At the DFT-r2SCAN level, Ga4TeSeS2 (space group Fmm2) (-1% uniaxial strain along [001]) shows a cell parameter a of 6.258 angstrom, a cell parameter along the b axis of 10.95 angstrom, a lattice constant c of 11.42 angstrom, a crystal density of 4.665 g/cm^3, an avg. NN distance r$_{NN}$ of 2.533 angstrom and a shortest bond length from S to its first coordination sphere of 2.305 angstrom.
At the DFT-PBEsol level, Au$_4$InP (space group F$\bar{4}$3m) shows a computed band gap of 0.00 eV.
According to PBE+D3(BJ), ordered OsSe$_{1.5}$Te$_{0.5}$ (space group P3m1) has a V/N of 21.2 Å³/atom.
According to DFT-r2SCAN, MgGa2As2 (space group R-3m) (remark: doubtful: it includes the strain energy of another functional's geometry) has a formation energy per atom of -0.42 eV per atom.